Formula & Symmetry & Case & Theory & Remark & Result \\
\hline
Ni₂Si (dinickel silicide) & Pnma & (111)-oriented surface, outer planes as cut: Ni/Ni/Ni/Ni at depths of 0.0/0.2/0.3/0.5 Å, axes: 5.0 × 3.7 × 7.0 Å & RPBE//rev-vdW-DF2 & not checked against measurements & γ_surf (at mid-range chemical potentials) 2.02 J/m2 \\
gas-phase reaction Co(C2H4)(CO)2(NO) → Co(CO)2(NO) + C2H4 & - & - & a collision-limit estimate on PBE0-D3(BJ) & not checked against measurements; the functionals disagree widely & upper limit of log10 k∞ (k∞ in s⁻¹) at 200 °C 7.5; upper limit of log10 k∞ (k∞ in s⁻¹) at 300 °C 9.4; upper limit of log10 k∞ (k∞ in s⁻¹) at 400 °C 10.7 \\